Simulation summary

Calculations on a neutral Pd vacancy (9-fold site) in SrPd2Bi2 in P-1 (30-atom cell) with DFT-PBEsol yield an electronic density of states near the Fermi level (within about 0.4 eV) of 0.498 states/eV per atom.
With HSEsol, we obtain for La<sub>Ba</sub> in BaAgSi in P2<sub>1</sub>3 (1 out of 8) an electronic density of states near the Fermi level (within about 0.4 eV) of 0.386 states/eV per atom.